4H-carborundum, complex of a Ti dopant on a Si site and a P dopant on a Si site, 4H polytype, charge 0, spin 1/2, on the quasi-cubic site of Si and the quasi-cubic site of Si, about C1 symmetry, nucleus: Si with 4 C at 1.84 to 1.91 Å, 3.02 Å from the atom with the most spin by PBEsol on HSE06 geometries (remark: the isotropic part lacks core polarization) → ²⁹Si isotropic hyperfine coupling constant -36.0 MHz, anisotropic ²⁹Si hyperfine constant b (A∥ = a + 2b) -0.40 MHz
diamond cubic Si in Fd-3m, Pt on Si's site next to Se on Si's site, charge +1, spin 1/2, about C1 symmetry, nucleus: Si with 4 Si at 2.35 to 2.38 Å, 3.85 Å from the atom with the most spin by HSE06 (remark: sensitive to the k-mesh; rough, as it's sensitive to the k-mesh; the isotropic part lacks core polarization) → ²⁹Si isotropic hyperfine coupling constant -33.9 MHz, anisotropic ²⁹Si hyperfine constant b (A∥ = a + 2b) -4.39 MHz